Simulation summary

When Sr3Rh4As4 (space group Pmmm) is calculated with r²SCAN, the volume-normalized absorption cross section of a small nanosphere in water (400–700 nm) is 22 μm²/μm³ and the volume-normalized absorption cross section of a small nanosphere in water (700–1350 nm) is 6.5 μm²/μm³.
When Sc4Rh5Al (space group P4/mmm) is calculated with r²SCAN, the volume-normalized absorption cross section of a small nanosphere in water (400–700 nm) is 21 μm²/μm³ and the volume-normalized absorption cross section of a small nanosphere in water (700–1350 nm) is 5.8 μm²/μm³.
We ran r²SCAN on Sc3CoPd (space group Fmmm) and found that its volume-normalized absorption cross section of a small nanosphere in water (400–700 nm) is 15 μm²/μm³ and its volume-normalized absorption cross section of a small nanosphere in water (700–1350 nm) is 6.2 μm²/μm³.
When Mg6NiCu (space group Amm2) is calculated with r²SCAN, the volume-normalized absorption cross section of a small nanosphere in water (400–700 nm) is 11 μm²/μm³ and the volume-normalized absorption cross section of a small nanosphere in water (700–1350 nm) is 2.8 μm²/μm³.
When Ca3Mg4Sn4 (space group Immm, No. 71) is calculated with r²SCAN, the volume-normalized absorption cross section of a small nanosphere in water (400–700 nm) is 8.1 μm²/μm³ and the volume-normalized absorption cross section of a small nanosphere in water (700–1350 nm) is 1.3 μm²/μm³.
When Y3ZnC (space group Pnma, No. 62) is calculated with r²SCAN, the volume-normalized absorption cross section of a small nanosphere in water (400–700 nm) is 18 μm²/μm³ and the volume-normalized absorption cross section of a small nanosphere in water (700–1350 nm) is 5.8 μm²/μm³.
We ran r²SCAN on Ba2NiSn3 (space group Fmmm, No. 69) and found that its volume-normalized absorption cross section of a small nanosphere in water (400–700 nm) is 17 μm²/μm³ and its volume-normalized absorption cross section of a small nanosphere in water (700–1350 nm) is 7.1 μm²/μm³.
We ran r²SCAN on Y4C5 (space group Pbam, No. 55) and found that its volume-normalized absorption cross section of a small nanosphere in water (400–700 nm) is 21 μm²/μm³ and its volume-normalized absorption cross section of a small nanosphere in water (700–1350 nm) is 12 μm²/μm³.
When Ba2SrAg3 (space group P4/mmm, No. 123) is calculated with r²SCAN, the volume-normalized absorption cross section of a small nanosphere in water (400–700 nm) is 22 μm²/μm³ and the volume-normalized absorption cross section of a small nanosphere in water (700–1350 nm) is 17 μm²/μm³.
When Ag7Zn4Al (space group C2/m, No. 12) is calculated with r²SCAN, the volume-normalized absorption cross section of a small nanosphere in water (400–700 nm) is 20 μm²/μm³ and the volume-normalized absorption cross section of a small nanosphere in water (700–1350 nm) is 1.6 μm²/μm³.
When Sc12Ni6P (space group Im-3, No. 204) is calculated with r²SCAN, the volume-normalized absorption cross section of a small nanosphere in water (400–700 nm) is 16 μm²/μm³ and the volume-normalized absorption cross section of a small nanosphere in water (700–1350 nm) is 5.8 μm²/μm³.
When LaPdCuGa2 (space group P4/nmm, No. 129) is calculated with r²SCAN, the volume-normalized absorption cross section of a small nanosphere in water (400–700 nm) is 28 μm²/μm³ and the volume-normalized absorption cross section of a small nanosphere in water (700–1350 nm) is 4.9 μm²/μm³.
We ran r²SCAN on VRuRhGe (space group I-4m2) and found that its volume-normalized absorption cross section of a small nanosphere in water (400–700 nm) is 6.9 μm²/μm³ and its volume-normalized absorption cross section of a small nanosphere in water (700–1350 nm) is 3.3 μm²/μm³.
When LaPd4Cu2Al (space group R-3m) is calculated with r²SCAN, the volume-normalized absorption cross section of a small nanosphere in water (400–700 nm) is 21 μm²/μm³ and the volume-normalized absorption cross section of a small nanosphere in water (700–1350 nm) is 4.6 μm²/μm³.
When Nb2NiZn3 (space group P63/mmc, No. 194) is calculated with r²SCAN, the volume-normalized absorption cross section of a small nanosphere in water (400–700 nm) is 15 μm²/μm³ and the volume-normalized absorption cross section of a small nanosphere in water (700–1350 nm) is 4.5 μm²/μm³.
When Al5S8 (space group F-43m, No. 216) is calculated with r²SCAN, the volume-normalized absorption cross section of a small nanosphere in water (400–700 nm) is 0.71 μm²/μm³ and the volume-normalized absorption cross section of a small nanosphere in water (700–1350 nm) is 10 μm²/μm³.
When Ca2AgAuP2 (space group P-6m2, No. 187) is calculated with r²SCAN, the volume-normalized absorption cross section of a small nanosphere in water (400–700 nm) is 9.1 μm²/μm³ and the volume-normalized absorption cross section of a small nanosphere in water (700–1350 nm) is 1.7 μm²/μm³.
When BaRh2P2 (space group I4/mmm, No. 139) is calculated with r²SCAN, the volume-normalized absorption cross section of a small nanosphere in water (400–700 nm) is 17 μm²/μm³ and the volume-normalized absorption cross section of a small nanosphere in water (700–1350 nm) is 9.9 μm²/μm³.
When PbSe3 (space group Pnma) is calculated with r2SCAN+rVV10, the volume-normalized absorption cross section of a small nanosphere in water (400–700 nm) is 8.6 μm²/μm³ and the volume-normalized absorption cross section of a small nanosphere in water (700–1350 nm) is 2.7 μm²/μm³.
When ScGaAl (space group P63/mmc, No. 194) is calculated with r²SCAN, the volume-normalized absorption cross section of a small nanosphere in water (400–700 nm) is 12 μm²/μm³ and the volume-normalized absorption cross section of a small nanosphere in water (700–1350 nm) is 4.6 μm²/μm³.
When ZrVAl (space group P4mm, No. 99) is calculated with r²SCAN, the volume-normalized absorption cross section of a small nanosphere in water (400–700 nm) is 12 μm²/μm³ and the volume-normalized absorption cross section of a small nanosphere in water (700–1350 nm) is 4.3 μm²/μm³.
When CaNiSn4 (space group Cmcm) is calculated with r²SCAN, the volume-normalized absorption cross section of a small nanosphere in water (400–700 nm) is 13 μm²/μm³ and the volume-normalized absorption cross section of a small nanosphere in water (700–1350 nm) is 3.8 μm²/μm³.
When Mo4Fe3 (space group P6/mmm, No. 191) is calculated with r²SCAN, the volume-normalized absorption cross section of a small nanosphere in water (400–700 nm) is 10 μm²/μm³ and the volume-normalized absorption cross section of a small nanosphere in water (700–1350 nm) is 2.8 μm²/μm³.
When Hf2Zn2Ga (space group Cmmm, No. 65) is calculated with r²SCAN, the volume-normalized absorption cross section of a small nanosphere in water (400–700 nm) is 13 μm²/μm³ and the volume-normalized absorption cross section of a small nanosphere in water (700–1350 nm) is 5.3 μm²/μm³.
When ScHf2InC (space group P4/mmm, No. 123) is calculated with r²SCAN, the volume-normalized absorption cross section of a small nanosphere in water (400–700 nm) is 7.4 μm²/μm³ and the volume-normalized absorption cross section of a small nanosphere in water (700–1350 nm) is 3.6 μm²/μm³.
When BaCaPd2As2 (space group P-3m1) is calculated with r²SCAN, the volume-normalized absorption cross section of a small nanosphere in water (400–700 nm) is 28 μm²/μm³ and the volume-normalized absorption cross section of a small nanosphere in water (700–1350 nm) is 7.3 μm²/μm³.
We ran r²SCAN on SrIr4Sn6 (space group I-42m, No. 121) and found that its volume-normalized absorption cross section of a small nanosphere in water (400–700 nm) is 7.7 μm²/μm³ and its volume-normalized absorption cross section of a small nanosphere in water (700–1350 nm) is 4.2 μm²/μm³.
When Mn2Ni3Si (space group P63/mmc, No. 194) is calculated with r²SCAN, the volume-normalized absorption cross section of a small nanosphere in water (400–700 nm) is 14 μm²/μm³ and the volume-normalized absorption cross section of a small nanosphere in water (700–1350 nm) is 3.8 μm²/μm³.
When AsTe3 (space group Cmmm, No. 65) is calculated with r2SCAN+rVV10, the volume-normalized absorption cross section of a small nanosphere in water (400–700 nm) is 2.9 μm²/μm³ and the volume-normalized absorption cross section of a small nanosphere in water (700–1350 nm) is 0.42 μm²/μm³.
We ran r²SCAN on Ta4Pt2C (space group Fd-3m, No. 227) and found that its volume-normalized absorption cross section of a small nanosphere in water (400–700 nm) is 13 μm²/μm³ and its volume-normalized absorption cross section of a small nanosphere in water (700–1350 nm) is 4.9 μm²/μm³.
We ran r²SCAN on Pt3CuZn (space group C2/c) and found that its volume-normalized absorption cross section of a small nanosphere in water (400–700 nm) is 16 μm²/μm³ and its volume-normalized absorption cross section of a small nanosphere in water (700–1350 nm) is 4.0 μm²/μm³.
When Mg2Zn4Ga3 (space group P-1, No. 2) is calculated with r²SCAN, the volume-normalized absorption cross section of a small nanosphere in water (400–700 nm) is 5.9 μm²/μm³ and the volume-normalized absorption cross section of a small nanosphere in water (700–1350 nm) is 2.6 μm²/μm³.